[r2SCAN meta-GGA] cubic CaF2 [Fm-3m, No. 225], substitutional O on the F site (OF) (remark: the spin is unsure): on-site magnetic moment of O in the 0 charge state, integrated over the PAW sphere = 0.72 μ_B